First-principles data

free-standing La<sub>2</sub>O<sub>3</sub> (0001) thin film of 4 cation layers (hexagonal, P-3m1), 2 F for each of 1 O removed from each face per 53 Å² cell, 2×2, Miller indices referred to a 3.9 × 3.9 × 6.1 Å cell | r²SCAN+rVV10 (remark: not checked against measurements; it may have no barrier to the lower form; only metastable) | spacing between cation layers 1 and 2 (counted from the face with the higher vacuum level) 2.968 Å | spacing between cation layers 2 and 3 (counted from the face with the higher vacuum level) 3.154 Å | spacing between cation layers 3 and 4 (counted from the face with the higher vacuum level) 2.961 Å
freestanding polar orthorhombic (Pmn2_1) HfO<sub>2</sub> (011) slab with 5 cation layers, (hkl) on the 3.4 × 5.1 × 3.8 Å cell, HF coverage of 1 per 43 Å² in-plane cell on each side, faces designated by the polarization before relaxation | r²SCAN+rVV10 (remark: not checked against measurements; the film left that phase as it relaxed, and what it became depends on the search) | spacing between cation layers 1 and 2 (counted from the polarization's positive face) 3.144 Å | spacing between cation layers 2 and 3 (counted from the polarization's positive face) 3.155 Å | spacing between cation layers 3 and 4 (counted from the polarization's positive face) 3.160 Å | spacing between cation layers 4 and 5 (counted from the polarization's positive face) 3.153 Å